Simulation summary

compound & symmetry & theory & result \\
\hline
trigonal Bi$_2$Li$_3$Y & P$\bar{3}$m1 & DFT-r2SCAN & ε$_2$^inter(3 eV) 15; ε$_2$^inter(5 eV) 10 \\
tetragonal Al$_4$Au$_3$GeY$_2$ & P$\bar{4}$m2 & DFT-r2SCAN & ε$_2$^inter(3 eV) 15; ε$_2$^inter(5 eV) 7.0 \\
cubic Cu$_3$LaO$_{12}$Ti$_4$ & Im$\bar{3}$ & r2SCAN+U & ε$_2$^inter(3 eV) 2.8; ε$_2$^inter(5 eV) 5.5 \\
monoclinic AgHfRbSSeTe & P2$_1$/m & r2SCAN+rVV10 & ε$_2$^inter(3 eV) 8.8; ε$_2$^inter(5 eV) 7.2 \\
orthorhombic Ni$_3$Pd$_3$Ti$_2$ & Pmmm & DFT-r2SCAN & ε$_2$^inter(0.5 eV) 6.8; ε$_2$^inter(0.75 eV) 11; ε$_2$^inter(1 eV) 29; ε$_2$^inter(1.25 eV) 48; ε$_2$^inter(1.5 eV) 53; ε$_2$^inter(2 eV) 46 \\
orthorhombic Au$_8$Cu$_2$Zn$_3$ & Cmmm & DFT-r2SCAN & ε$_2$^inter(0.5 eV) 87; ε$_2$^inter(0.75 eV) 52; ε$_2$^inter(1 eV) 37; ε$_2$^inter(1.25 eV) 24; ε$_2$^inter(1.5 eV) 16; ε$_2$^inter(2 eV) 9.3 \\
tetragonal Au$_3$InSb$_2$ & I4/mmm & DFT-r2SCAN & ε$_2$^inter(0.5 eV) 93; ε$_2$^inter(0.75 eV) 59; ε$_2$^inter(1 eV) 40; ε$_2$^inter(1.25 eV) 34; ε$_2$^inter(1.5 eV) 34; ε$_2$^inter(2 eV) 28 \\
orthorhombic Al$_6$Sc$_5$Zr & Immm & DFT-r2SCAN & ε$_2$^inter(0.5 eV) 33; ε$_2$^inter(0.75 eV) 23; ε$_2$^inter(1 eV) 25; ε$_2$^inter(1.25 eV) 24; ε$_2$^inter(1.5 eV) 31; ε$_2$^inter(2 eV) 29 \\